DFT results

PBEsol gives Y<sub>2</sub>Si<sub>3</sub>O<sub>3</sub>N<sub>4</sub> (space group P-42<sub>1</sub>m) a bulk modulus of 165 GPa.